Calculated properties

| Compound | Space group | System | Method | Remark | Result |
|---|---|---|---|---|---|
| LaCuO3 | P21/c | neutral lanthanum monovacancy (V_La), 40-atom simulation cell | PBEsol+D3 | - | computed energy gap between occupied and unoccupied states 0.043 eV |
| NiAg2CuO4 | P2/m | neutral Ni vacancy, 32-atom cell, from the pure elements | DFT (PBEsol) | doubtful: this method may have relaxed the cell to another structure than the given one | energy of formation 3.81 eV |